DFT results

Compound, Space group, System, Functional, Work function [eV]
Ti2GeN, R-3m, "(11-20) surface, 4.5 Å film", r2SCAN+SOC, 3.2
NiAgAl3, "R3m, rhombohedral", "(11-20) face, 8.5 Å thin film", HSE12s, 4.1
LaRhPdP2, "P4/nmm, tetragonal", "(100) face, 6.3 Å thin film", DFT-LDA, 4.3
ScRhCuAl, "F-43m, cubic", "(110) face, 10.9 Å thin film", DFT-LDA, 4.1
Mo4C3, "R3m, rhombohedral", "(11-20) face, 7.5 Å thin film", r2SCAN+SOC, 4.2
PtNi2Ga, "I-4m2, tetragonal", "(100) face, 5.6 Å thin film", TASK, 4.6
SnPtGe, "F-43m, cubic", "(110) face, 11.0 Å thin film", optB88-vdW, 4.5
HfNiGe, "F-43m, cubic", "(110) face, 10.2 Å thin film", DFT (PBEsol), 4.2
BaPt2In, "R-3m, rhombohedral", "(11-20) face, 9.3 Å thin film", DFT (r2SCAN), 3.5
Mn2AsSb, "P-6m2, hexagonal", "(11-20) face, 7.5 Å thin film", hybrid DFT (HSE06), 4.6
BaMg2Ge2, -, "(100) thin film, thickness ≈ 9 Å", DFT (PBEsol), 3.2
VCo4Ga3, -, "(100) thin film, film thickness ~8 Å, {110}-oriented with respect to the parent cubic axes, Ir in place of the outermost Co", MVS, 4.7